Simulation summary

Task: estimate the DFT-PBEsol result for a sheet of Al3BN4.
Answer: average nearest-neighbor distance 1.621 Å, distance between the outermost atomic planes 0.000 Å, length of lattice vector a 5.946 Å, mean nearest-neighbour (NN) distance of boron for a coordination number of 3 1.514 Å and mean nearest-neighbour (NN) distance of aluminum for a coordination number of 3 1.790 Å

Q: What does DFT-PBEsol give for a (001)-oriented film of NiGe (thickness ≈ 9 Å, Si substituted for the outermost Ge)?
A: The average nearest-neighbor distance is 2.289 Å, the distance between the outermost atomic planes is 6.752 Å and the nearest-neighbor distance between a substituted site and the rest of the film is 2.212 Å.

Task: estimate the DFT-PBEsol result for the (110) surface plane of face-centered cubic Au (film thickness 4.3 Å).
Answer: average nearest-neighbor distance 2.822 Å, slab thickness d between the centres of the outermost atoms 2.795 Å and minimum distance between any two atoms 2.795 Å

Q: What does DFT-PBEsol give for the (11-20) surface plane of hexagonal NbLiO2 (P63/mmc, #194) (film thickness 5.8 Å)?
A: The average nearest-neighbor distance is 1.963 Å, the slab thickness d between the centres of the outermost atoms is 4.253 Å and the minimum distance between any two atoms is 1.945 Å.

Q: What does DFT-r2SCAN give for the (001) surface plane of FeSi-type OsSi (film thickness 7.2 Å)?
A: The average nearest-neighbor distance is 2.389 Å, the slab thickness d between the centres of the outermost atoms is 5.551 Å and the minimum distance between any two atoms is 2.335 Å.

Q: What does rev-vdW-DF2 give for a sheet of Ni2SbTe2 (P63/mmc) (1 layer)?
A: The average nearest-neighbor distance is 2.576 Å, the distance between the outermost atomic planes is 5.198 Å and the length of lattice vector a is 3.865 Å.

Q: What does DFT-PBE give for the (001) surface of TiGe2O6 (C2) (5.9 Å film)?
A: The average nearest-neighbor distance is 1.715 Å, the slab thickness d between the centres of the outermost atoms is 4.651 Å and the minimum distance between any two atoms is 1.646 Å.

Task: estimate the PBE+D3(BJ) result for a 2D sheet of Janus SnSSe (4L).
Answer: average nearest-neighbor distance 2.645 Å, distance between the outermost atomic planes 20.83 Å and mean interlayer d-spacing 5.916 Å

Q: What does DFT-PBE give for the (11-20) surface plane of trigonal ordered Si1.5Sn0.5C (P3m1, #156) (film thickness 7.0 Å)?
A: The average nearest-neighbor distance is 1.957 Å, the slab thickness d between the centres of the outermost atoms is 6.672 Å and the minimum distance between any two atoms is 1.340 Å.

Q: What does DFT-PBEsol give for the (001) surface plane of monoclinic NbGaO4 (C2/m, #12) (film thickness 6.3 Å)?
A: The average nearest-neighbor distance is 1.884 Å, the slab thickness d between the centres of the outermost atoms is 4.665 Å and the minimum distance between any two atoms is 1.784 Å.

Task: estimate the DFT-PBE result for the (010) surface plane of monoclinic ordered Sn0.5Ge0.5O2 (P21/c, #14) (film thickness 4.7 Å).
Answer: average nearest-neighbor distance 1.887 Å, slab thickness d between the centres of the outermost atoms 4.370 Å and minimum distance between any two atoms 1.826 Å

Task: estimate the DFT (LDA) result for the (100) surface plane of rutile WO2 (film thickness 9.9 Å).
Answer: average nearest-neighbor distance 1.926 Å, slab thickness d between the centres of the outermost atoms 10.00 Å and minimum distance between any two atoms 1.874 Å

Task: estimate the DFT-r2SCAN result for the (10-10) surface plane of trigonal InSc2N3 (P-3m1, #164) (film thickness 11.1 Å).
Answer: average nearest-neighbor distance 2.126 Å, slab thickness d between the centres of the outermost atoms 10.08 Å and minimum distance between any two atoms 1.997 Å

Task: estimate the DFT-PBEsol result for the (001) surface plane of β-Co (film thickness 8.7 Å).
Answer: average nearest-neighbor distance 2.415 Å, slab thickness d between the centres of the outermost atoms 6.830 Å and minimum distance between any two atoms 2.406 Å

Task: estimate the DFT-PBE result for the (100) surface plane of monoclinic ordered W0.5Mo0.5GeSi (C2/m, #12) (film thickness 12.1 Å).
Answer: average nearest-neighbor distance 2.617 Å, slab thickness d between the centres of the outermost atoms 10.99 Å and minimum distance between any two atoms 2.531 Å

Q: What does DFT-PBE give for the (010) surface plane of orthorhombic PtTiSi (Pnma, #62) (film thickness 5.7 Å)?
A: The average nearest-neighbor distance is 2.463 Å, the slab thickness d between the centres of the outermost atoms is 4.141 Å and the minimum distance between any two atoms is 2.336 Å.